According to PBEsol, the (010) surface of In4AlGaAs6 (space group Cm) (18.9 Å film) has an EA of 4.34 eV.
According to PET-OMAD-S (machine-learned potential), the (010) surface of Zn2SSe (space group Cm) (5.8 Å film) has an E_surf of 0.47 J m-2.
At the PET-OMAD-S (machine-learned potential) level, HgAlInSe4 (space group C2) shows a V/N of 27.1 Å³/atom.
At the r2SCAN level, Sr2SnBiP2 (space group P4mm) (remark: doubtful) shows a density of states within about 0.2 eV of the Fermi energy of 0.259 states/eV per atom.
At the r2SCAN+rVV10 level, a neutral Ge interstitial in Si4C3Ge (space group Amm2) (48-atom cell) shows a density of states within about 0.4 eV of the Fermi energy of 0.073 states/eV per atom.
At the PBE0 level, ScInAl2N4 (space group P2/m) shows a computed largest eigenvalue gap in the neighborhood of the Fermi level of 3.831 eV and a computed HOMO-LUMO energy gap ΔEHL of 3.831 eV.
At the MACE-MPA-0 (machine-learned potential) level, Cd3ZnO4 (space group Pmmm) shows a ΔHf of -1.18 eV per atom.
At the r2SCAN level, a neutral sulfur-on-selenium antisite defect (next to 3 Cd and 1 Zn) in CdZn5S3Se3 (space group P3m1) (supercell size: 36 atoms, reference: pure elements) shows a defect formation enthalpy ΔHf of -0.34 eV.
At the PBE+D3(BJ) level, a sheet of GaSe (under -1% of biaxial strain in its plane) shows an EA of 3.46 eV.
At the PBEsol level, TiNbGe4 (space group F222) shows a ΔHf of -0.48 eV per atom.
At the r2SCAN level, the (001) surface of Cs2Se (space group Pnma) (5.3 Å film) shows an E_surf of 0.14 J m-2.
According to r2SCAN, Ti3Ta3Ru4Cu2(10-10) (space group P-3m1) (3.8 Å thick layer) has an electron work function of 3.95 eV.